| crystal | symmetry | theory | result |
|---|---|---|---|
| tetragonal MgZn2Be2Te5 | P-4m2, no. 115 | SCAN | density 5.03 g cm⁻³ |
| hexagonal MnSi2 | P6222, no. 180 | r2SCAN | formation energy -0.13 eV per atom |
| YAgHfTe4 | P2/m | r2SCAN+rVV10 | density 6.80 g cm⁻³; decomposition energy (negative if stable) 65 meV atom⁻¹; cohesion energy 4.43 eV per atom |
| orthorhombic Y8Th4Co5Al | Immm, no. 71 | r2SCAN | net magnetization 0.00 μB per atom |
| hexagonal MgTi2N3 | P63/mcm, no. 193 | r2SCAN | computed VBM–CBM gap 0.00 eV |
| orthorhombic Cd14SnSe16 | Pma2, no. 28 | r2SCAN+rVV10 | volume 28.5 A^3/atom |
| monoclinic Rb3Sr2NbO6 | C2/m, no. 12 | r2SCAN+rVV10 | volume 17.1 A^3/atom |
| rhombohedral CsScO2 | R-3m, no. 166 | r2SCAN+rVV10 | formation energy -2.89 eV per atom |